compound, case, method, remark, NQCC C_Q for ¹⁷O [MHz], quadrupolar asymmetry
a-InGaZnO4 at a low density of 5.24 g/cm³, "O atom (bonded to 2 Ga and 1 Zn; 3.33 Å from the defect) at an O vacancy holding one H (charge +1; as H on metal; the missing O was bonded to 1 In, 1 Ga and 1 Zn; nearest metals In at 2.1 Å, Zn at 2.4 Å, Ga at 3.3 Å, In at 3.5 Å and Zn at 3.7 Å)", r2SCAN meta-GGA, such values missed their lab check; a learned potential made the glass; includes a lasting rearrangement of the glass, 5.19, 0.88